Q: What does PW91 give for NiAs-type chromium monotelluride (spins ferromagnetic)?
A: The net magnetization is 1.79 μB per atom.
Measurements on CrTe (P63/mmc) find a saturation moment per atom of 1.25 μB.

Q: What does r2SCAN give for Co₄NiIrCu₂ (P2/m, #10)?
A: The net magnetization is 1.13 μB per atom.

Task: estimate the RPBE result for TiCo (Pm3̄m, #221) (at 4 GPa) (remark: doubtful).
Answer: net magnetization 0.43 μB per atom

Q: What does PBEsol0 give for nickel metavanadate (P1̄, #2)?
A: The net magnetization is 0.22 μB per atom.